First-principles data

intermetallic Mn₂CoAl [F4̄3m], Cd_Mn center (next to 4 Co and 4 Mn), substitution level 1/16 by DFT-r2SCAN (remark: doubtful: the run may have ended in a false, metastable or unconverged electronic or spin state) → substitutional energy 1.29 eV
Si₂GeSn [P3̄m1], Si_Sn× center, 32-atom cell, μ_i = μ_i(pure element) by SCAN+rVV10 (remark: doubtful: it includes the strain energy of another functional's geometry) → E_f -0.13 eV
intermetallic Ti₂Ni [Fd3̄m], Lu_Ti center (14-fold site), substitution level 1/16 by DFT-HSE06 → N(E) within ~0.4 eV of E_F 0.639 states/eV per atom
intermetallic Y₃Zn₂Al₇ [C2/m], Zr_Y center (16-fold site), substitution level 1/9 by DFT-r2SCAN → unit-cell edge length a 9.523 angstrom, b 5.497 angstrom, c 9.118 angstrom, ⟨d_NN⟩ (dopant site, 16-fold coordination) 3.231 angstrom, relative change in mean atomic volume -1.180 %
(101̄0)-oriented Ti₆N₂O surface [P3̄1m], 8.9 Å thick film by DFT-r2SCAN → work function φ 3.09 eV
Co3PdNi2 [P-6m2] by vdW-DF2 → net spin moment 1.09 Bohr magnetons per atom
KTl2TaSe4 [I-42m], Cd substituting for Tl, 12.5% Cd by DFT-r2SCAN → unit-cell edge length a 7.884 angstrom, c 8.091 angstrom, ⟨d_NN⟩ (dopant site, 4-fold coordination) 2.916 angstrom, relative change in mean atomic volume -1.642 %
TaNbP2 [Pc], O substituting for P (next to 1 Nb and 5 Ta), 1 in 16 by DFT-HSE06 → substitutional energy 0.46 eV
D019 WIr₃, Cd_W center, substitution level 1/6 by N12 → N(E) within ~0.4 eV of E_F 0.509 states/eV per atom
langasite-type Ca₃Al₃Si₂NbO₁₄, Pb_Al center, substitution level 1/6 by GW (G0W0 from r2SCAN) → calculated energy of the lowest unoccupied state relative to the highest occupied state 1.966 eV
(110)-oriented intermetallic WCo₅Al₄ surface [P4/mmm], 7.8 Å thick film by DFT-PBEsol → surface energy σ 2.64 J m⁻²
Fe4Co6Ni5Pd [P1] by MACE-MPA-0 (machine-learned potential) → polycrystalline shear modulus in the Voigt-Reuss-Hill approximation 79.71 GPa, VRH-averaged elastic modulus E 207.7 GPa, maximum zone-centre phonon frequency ω_max of the modelled cell 275.9 1/cm, VRH Poisson's ratio 0.303, polycrystalline longitudinal elastic wave velocity v_l 5.675 km/s, polycrystalline shear wave velocity 3.017 km/s
LiCd2GaS4 [I-42m], neutral Li vacancy, 32-atom cell, from the pure elements by DFT-PBEsol → E_f 3.67 eV
intermetallic NbMo₄Pt₂Cu [P4̄m2] by PBEsol+DMFT → largest lasting magnetic moment of any d shell in the paramagnetic regime 0.120 μ_B, largest equal-time local magnetic moment of any d shell 1.782 μ_B
Pb2Sn2SSe3 [P4mm], (110) surface, 6.0 Å film by DFT-HSE06 → calculated band gap E_g 1.52 eV
intermetallic FePt₄Pd, thin (101)-oriented layer, thickness ≈ 11 Å, Ni substituted for the outermost Pt by HSE12s → calculated band gap E_g 0.00 eV